Crystal & Symmetry & Functional & Density [g/cm³] & Mean distance to the nearest neighbour [Å] & Lattice constant a [Å] & Mean distance from the Hf site to its 4 nearest neighbours [Å] & measured \\
\hline
trihafnium tetranitride (Hf3N4) & I-43d, cubic & DFT-PBEsol & 9.186 & 2.050 & 7.534 & 2.050 & Hf3N4 (cubic (c-Hf3N4), I-43d): density 13.06 g/cm³ \\